Compound & Case & Theory & Remark & Result \\
\hline
clean titanium (0001) surface & ordered monolayer of the amine C10H6F17N (R-NH2 → RNH2*, R = 1H,1H,2H,2H-perfluorodecyl) & r2SCAN+rVV10 on rev-vdW-DF2 geometries & this kind of calculation missed its lab check; r2SCAN+rVV10's magnetism here may be an artefact; at one density or more, without spin, though the layer may be magnetic & optimal packing density among 2.25, 2.69 and 3.37 (lowest energy per molecule) 2.69 molecules/nm² \\
clean silver (111) surface & ordered monolayer of the phosphonic acid C7H9O3P (R-PO(OH)2 → RPO3H* + ½ H2, R = benzyl) & r2SCAN+rVV10 on rev-vdW-DF2 geometries & this kind of calculation missed its lab check & optimal packing density among 3.47, 3.97 and 4.63 (lowest energy per molecule) 3.47 molecules/nm² \\
bare Ni(111) & ordered monolayer of the phosphonic acid C12H27O3P (R-PO(OH)2 → RPO3H* + ½ H2, R = dodecyl) & rev-vdW-DF2 & this kind of calculation missed its lab check & optimal packing density among 3.21, 3.85 and 4.81 (lowest energy per molecule) 4.81 molecules/nm² \\
unfunctionalized GaN(10-10) & ordered monolayer of the phosphonic acid C6H6F9O3P (R-PO(OH)2 → RPO3H* + H*, R = 1H,1H,2H,2H-perfluorohexyl, H* on a surface anion) & optB88-vdW on rev-vdW-DF2 geometries & this kind of calculation missed its lab check; at one density or more, protons moved, so the layer isn't quite the equation's product & optimal packing density among 2.03, 2.43 and 3.04 (lowest energy per molecule) 2.03 molecules/nm² \\
bare Ta(110) & ordered monolayer of the amine C10H6F17N (R-NH2 → RNH2*, R = 1H,1H,2H,2H-perfluorodecyl) & r2SCAN+rVV10 on rev-vdW-DF2 geometries & this kind of calculation missed its lab check & optimal packing density among 2.61, 3.26 and 3.72 (lowest energy per molecule) 2.61 molecules/nm² \\
hydroxylated wurtzite ZnO(0001), with 5.6 bridging OH per nm² & ordered monolayer of the aminosilane C14H16F17NSi (O-H* + R-SiMe2(NMe2) → O-SiMe2R* + HNMe2, R = 1H,1H,2H,2H-perfluorodecyl) & optB88-vdW on rev-vdW-DF2 geometries & this kind of calculation missed its lab check; the polar slab has an unscreened field & grafting density that minimizes the energy per molecule (candidates 2.22 and 2.77) 2.77 molecules/nm² \\
clean rutile TiO$_2$(110) & ordered monolayer of the alcohol C4H10O (R-OH → RO* + H*, R = butyl, H* on a surface anion) & BEEF-vdW on rev-vdW-DF2 geometries & this kind of calculation missed its lab check; sensitive to the slab's thickness; at one density or more, not every molecule is bonded to the surface; at one density or more, protons moved, so the layer isn't quite the equation's product & optimal packing density among 2.61, 3.49 and 5.23 (lowest energy per molecule) 3.49 molecules/nm² \\
bare NiAl(110) & ordered monolayer of the amine C10H6F17N (R-NH2 → RNH2*, R = 1H,1H,2H,2H-perfluorodecyl) & BEEF-vdW on rev-vdW-DF2 geometries & this kind of calculation missed its lab check & optimal packing density among 2.47, 2.89 and 3.46 (lowest energy per molecule) 2.47 molecules/nm² \\
bare Ru(0001) & ordered monolayer of the amine C10H6F17N (R-NH2 → RNH2*, R = 1H,1H,2H,2H-perfluorodecyl) & optB88-vdW on rev-vdW-DF2 geometries & this kind of calculation missed its lab check & optimal packing density among 2.27, 2.65 and 3.17 (lowest energy per molecule) 2.65 molecules/nm² \\
bare rutile SnO2(110) & ordered monolayer of the phosphonic acid C6H2F5O3P (R-PO(OH)2 → RPO3H* + H*, R = pentafluorophenyl, H* on a surface anion) & r2SCAN+rVV10 on rev-vdW-DF2 geometries & this kind of calculation missed its lab check; sensitive to the slab's thickness; at one density or more, protons moved, so the layer isn't quite the equation's product & optimal packing density among 1.86, 2.33 and 3.11 (lowest energy per molecule) 1.86 molecules/nm² \\
clean platinum (111) surface & ordered monolayer of the phosphonic acid C2H7O3P (R-PO(OH)2 → RPO3H* + ½ H2, R = ethyl) & r2SCAN+rVV10 on rev-vdW-DF2 geometries & this kind of calculation missed its lab check; at one density or more, includes a rearrangement of the surface & optimal packing density among 3.75, 4.28 and 5 (lowest energy per molecule) 3.75 molecules/nm² \\
clean niobium (110) surface & ordered monolayer of the phosphonic acid C6H7O3P (R-PO(OH)2 → RPO3H* + ½ H2, R = phenyl) & BEEF-vdW on rev-vdW-DF2 geometries & this kind of calculation missed its lab check; at one density or more, a packing that reacted further is lower, so the layer may not last; at one density or more, a ring has leant over, and binds through its carbons; at one density or more, a proton has passed between the heads, so the equation gives their average form & optimal packing density among 3.72, 4.34 and 5.21 (lowest energy per molecule) 4.34 molecules/nm² \\
clean aluminum (111) surface & ordered monolayer of the phosphonic acid C8H19O3P (R-PO(OH)2 → RPO3* + H2, R = octyl) & BEEF-vdW on rev-vdW-DF2 geometries & this kind of calculation missed its lab check; at one density or more, the molecules pull a cation off the surface, and may etch it & optimal packing density among 3.63, 4.15 and 4.84 (lowest energy per molecule) 4.84 molecules/nm² \\
clean rhodium (111) surface & ordered monolayer of the phosphonic acid C6H7O3P (R-PO(OH)2 → RPO3H* + ½ H2, R = phenyl) & BEEF-vdW on rev-vdW-DF2 geometries & this kind of calculation missed its lab check & optimal packing density among 3.22, 4.02 and 4.6 (lowest energy per molecule) 4.02 molecules/nm² \\
clean iridium (111) surface & ordered monolayer of the carboxylic acid C7HF5O2 (R-COOH → RCOO* + ½ H2, R = pentafluorophenyl) & optB88-vdW on rev-vdW-DF2 geometries & this kind of calculation missed its lab check & optimal packing density among 2.62, 3.14 and 3.93 (lowest energy per molecule) 3.93 molecules/nm² \\
bare hexagonal La$_2$O$_3$(0001) & ordered monolayer of the amine C8H19N (R-NH2 → RNH2*, R = octyl) & BEEF-vdW on rev-vdW-DF2 geometries & this kind of calculation missed its lab check & optimal packing density among 2.99, 3.74 and 4.99 (lowest energy per molecule) 2.99 molecules/nm² \\
hydroxyl-covered (0001) plane of α-phase Al$_2$O$_3$ with 15.3 × 10¹⁴ bridging OH groups per cm² & ordered monolayer of the silanetriol C11H24O3Si (O-H* + R-Si(OH)3 → O-Si(OH)2R* + H2O, R = undec-10-enyl) & BEEF-vdW on rev-vdW-DF2 geometries & this kind of calculation missed its lab check; the silanes aren't cross-linked & grafting density that minimizes the energy per molecule (candidates 3.41 and 5.11) 3.41 molecules/nm² \\
bare tetragonal W2N(001), of the β-Mo2N type & ordered monolayer of the thiol C10H5F17S (R-SH → RS* + ½ H2, R = 1H,1H,2H,2H-perfluorodecyl) & optB88-vdW on rev-vdW-DF2 geometries & this kind of calculation missed its lab check & optimal packing density among 2.18, 2.73 and 3.64 (lowest energy per molecule) 3.64 molecules/nm² \\
bare tetragonal SrTiO3(001), TiO2-ended & ordered monolayer of the phosphonic acid C10H6F17O3P (R-PO(OH)2 → RPO3H* + H*, R = 1H,1H,2H,2H-perfluorodecyl, H* on a surface anion) & BEEF-vdW on rev-vdW-DF2 geometries & this kind of calculation missed its lab check & optimal packing density among 1.65, 2.2 and 3.3 (lowest energy per molecule) 3.30 molecules/nm² \\
hydroxylated monoclinic HfO$_2$ (001) with a bridging OH coverage of 7.6 per nm² & ordered monolayer of the silanetriol C10H7F17O3Si (O-H* + R-Si(OH)3 → O-Si(OH)2R* + H2O, R = 1H,1H,2H,2H-perfluorodecyl) & rev-vdW-DF2 & this kind of calculation missed its lab check; the silanes aren't cross-linked & grafting density that minimizes the energy per molecule (candidates 2.53 and 3.79) 3.79 molecules/nm² \\
clean (001) surface of monoclinic ZrO$_2$ & ordered monolayer of C6H6O (R-OH → RO* + H*, R = phenyl, H* on a surface anion) & optB88-vdW on rev-vdW-DF2 geometries & this kind of calculation missed its lab check & grafting density that minimizes the energy per molecule (candidates 2.48 and 3.73) 2.48 molecules/nm² \\